1. SnS<sub>2</sub>/GeS vdW heterojunction: r2SCAN+rVV10 with HSE06 band edges conduction band discontinuity ΔE<sub>c</sub> (positive if higher in SnS<sub>2</sub>) -1.70 eV
2. Bi<sub>2</sub>Te<sub>2</sub>Se/MoSe<sub>2</sub> vdW heterojunction: r2SCAN+rVV10 with HSE06 band edges conduction band discontinuity ΔE<sub>c</sub> (positive if higher in Bi<sub>2</sub>Te<sub>2</sub>Se) -1.16 eV